DFT results

Formula & System & Functional & Remark & Initial-state chemical shift of the O 1s binding energy from its mean in the defect-free film [eV] & Initial-state O 1s core-level shift (CLS) from the same atom's binding energy in the pristine structure [eV] \\
\hline
underdense amorphous InGaZnO$_4$ of density 5.24 g/cm³ & O atom (bonded to 2 In, 1 Ga and 1 Zn; 2.59 Å from the defect) at an O vacancy holding two H (charge +2; as one H on metal and a hydroxyl; the missing O was bonded to 2 In and 2 Zn; nearest metals In at 2.0 Å, In at 2.2 Å, Zn at 2.2 Å, Zn at 2.3 Å and Ga at 3.4 Å) & r²SCAN & not checked against measurements; a learned potential made the glass; without the cell's charged background, about 0.2 eV higher per unit of positive charge; with the core hole its sign may differ & 0.27 & 0.40 \\